DFT results

Q: What does r2SCAN give for a neutral vacant gallium site (VGa) in Ga3Ta2Hf3 in P-31m (48-atom simulation cell)?
A: The mean outward NN displacement Δr around the defect is -0.034 Å and the maximum host-atom displacement is 0.105 Å.